First-principles data

* manganese bismuth iodide Mn₃BiI₃ [Pm], using the Zn₃BiI₃ cell parameters: HSE12s (remark: doubtful) calculated energy gap 0.62 eV